| Crystal | Space group | System | Theory | Remark | Result |
|---|---|---|---|---|---|
| NaPO3 | R3m, no. 160 | - | rev-vdW-DF2 | - | CBM effective mass 0.58 mₑ |
| Mn2Co3Ni3 | P4mm, no. 99 | - | SevenNet-0 (machine-learned potential) | - | volume 11.2 Å3/atom |
| Gd2O2Se | I4/mmm | - | GGA-PBEsol | - | largest local spin magnetic moment μ_spin 6.776 Bohr magnetons |
| CsHgBr3 | P63/mmc, no. 194 | - | r²SCAN | doubtful: it includes the strain energy of another functional's geometry | energy relative to the Pm-3m phase -1.35 meV/atom |
| GeSi7 | Amm2, no. 38 | - | HSE06@PBE | - | theoretical smallest direct gap 1.205 eV |
| TaVC | P3m1, no. 156 | - | PET-OMat-S (machine-learned potential) | without LO-TO splitting | maximum zone-center phonon frequency (no LO-TO splitting) 628 cm^-1 |
| LiPdGa2 | Fm-3m, no. 225 | under 10 GPa pressure | PET-OMat-S (machine-learned potential) | without LO-TO splitting | maximum zone-center phonon frequency (no LO-TO splitting) 394 cm^-1 |
| InAl2PAs2 | Imm2, no. 44 | - | GGA-PBE | - | volume 24.4 Å3/atom |
| LiCrS2 | C2/m, no. 12 | - | MS2 | - | theoretical bandgap energy 1.64 eV |
| Fe3Pt2Ni3 | P-4m2, no. 115 | - | EAM (force field) | - | volume 11.7 Å3/atom |
| Cu2InAlO4 | P-3m1, no. 164 | in the Cu2InGaO4 lattice | GGA-PBE | - | c33 347.3 GPa; c44 28.93 GPa; Poisson's ratio νH in the Hill approximation 0.332; longitudinal sound speed in the polycrystalline material 5.634 km s⁻¹; transverse sound velocity vt of the polycrystalline aggregate 2.825 km s⁻¹; Debye temperature ΘD from the average sound velocity 402.7 K |
| ZnGe2O5 | Cmcm, no. 63 | - | SevenNet-l3i5 (machine-learned potential) | - | volume 11.2 Å3/atom |